Calculated properties

With ωB97X-D3(BJ), we obtain for the gas-phase formation of TaH(CH₃)₂Cl₂ and GeH₃CH₃ from Ta(CH₃)₃Cl₂ and GeH₄ via ligand exchange a r(Ta–C) of the reacting bond in the first reactant of 2.14 angstrom, a MBO of the reacting Ta–C bond in reactant 1 of 1.10, a Ta Hirshfeld charge (first reactant) of 0.68 e, a bond distance d(Ge–H) (reactant 2, reacting bond) of 1.53 angstrom, a Ge-H Mayer BO (reacting bond, reactant 2) of 0.96 and a Hirshfeld (stockholder) charge of germanium in the second reactant of 0.24 e.